Simulation summary

LAK + Landauer transport run on S at the Σ19 (331)[1-10] symmetric tilt grain boundary in fcc Cu, interstitial, 3.59 solute atoms per nm² (remark: the same calculation in r2SCAN missed its lab check on pure metals' clean boundaries; the solute changed the boundary's structure; may not be converged) finished: excess specific resistance relative to the clean boundary = 0.193 fΩ m², areal resistance = 0.457 fΩ m², electron reflection coefficient R (mean) = 34.6 %, Landauer conductance per unit cross-sectional area = 0.7561 ×10¹⁵ S/m²
r²SCAN + Landauer transport run on Al at the Σ3(112)[1-10] symmetric tilt GB in fcc Rh, substitutional at Rh site, 1.41 solute atoms/nm² (remark: this method missed its lab check on pure metals' clean boundaries; may not be converged) finished: excess specific resistance relative to the clean boundary = 0.064 fΩ m², areal resistance = 0.431 fΩ m², electron reflection coefficient R (mean) = 49.9 %, Landauer conductance per unit cross-sectional area = 1.158 ×10¹⁵ S/m²